Simulation summary

r²SCAN on HSE06 geometries gives the (Ti_Hf + Mg_Hf) complex in ordered Hf0.5Zr0.5O2 in Pc (polar orthorhombic phase, Hf and Zr in alternate (001) planes, charge -1, spin 1/2, about C1 symmetry, nucleus: Zr with 7 O at 2.03 to 2.29 Å, 2.29 Å from the atom with the most spin) (remark: this charge is never the stable one; the isotropic part is numerically unsure by about 3 MHz; the isotropic part lacks core polarization; in a test radical the isotropic part was over 25% off the all-electron value) an isotropic hyperfine parameter a for zirconium-91 of 8.92 MHz.
DD-PBE0 on HSE06 geometries gives Nb on Zr's site next to interstitial F in monoclinic ZrO2 in P21/c (charge +1, spin 1/2, about C1 symmetry, nucleus: Zr with 7 O at 2.07 to 2.26 Å, 2.2 Å from the atom with the most spin) (remark: a lower, rearranged state exists; the isotropic part is numerically unsure by about 3 MHz; the isotropic part lacks core polarization) an isotropic hyperfine parameter a for zirconium-91 of 8.70 MHz.
DD-PBE0 on HSE06 geometries predicts that the (Zr_Hf + Ta_Hf) complex in m-hafnia (charge 0, spin 1/2, about C1 symmetry, nucleus: Zr with 7 O at 2.04 to 2.28 Å, part of the defect, 3.4 Å from the atom with the most spin) (remark: hardly checked against measurements for such a metal; the isotropic part is numerically unsure by about 3 MHz; the isotropic part lacks core polarization) has an isotropic hyperfine parameter a for zirconium-91 of 4.05 MHz.
PBEsol on HSE06 geometries gives the (P_Si + F_O) complex in zircon (ZrSiO4) (charge -1, spin 1/2, about C1 symmetry, nucleus: Zr with 1 F at 2.10 Å and 7 O at 2.17 to 2.33 Å, 3.47 Å from the atom with the most spin) (remark: hardly checked against measurements for such a metal; this charge is never the stable one; much of the isotropic part may be the PAW potential's error; the isotropic part is numerically unsure by about 3 MHz; the orbital term is left out, and may be large; the isotropic part lacks core polarization) an isotropic hyperfine parameter a for zirconium-91 of 28.8 MHz.